Computed values

B20 MnSi, under biaxial strain of -2.25% in the (001) plane
functional: PET-OMat-S (machine-learned potential)
strain energy: 13.82 meV/atom
avg. in-plane stress (+ = tension): -8.869 GPa

rutile-type CoF2
functional: r2SCAN
a-axis length: 4.658 Å
lattice constant c: 3.186 Å
ρ_calc: 4.657 g/cm3
⟨dNN⟩: 2.001 Å
shortest Co–neighbor distance in the first coordination shell: 2.001 Å
longest Co bond length in the first coordination shell: 2.052 Å
expt.: a = 4.7, c = 3.19 Å (rutile), density 4.46 g/cm³ (298 K)

LiYZr2O6 [Amm2]
functional: LDA
hole eff. mass (directional harmonic avg.): 1.711 m0

pyrochlore Lu2Hf2O7 [Fd-3m]
functional: PBEsol
remark: doubtful
hole eff. mass (directional harmonic avg.): 0.750 m0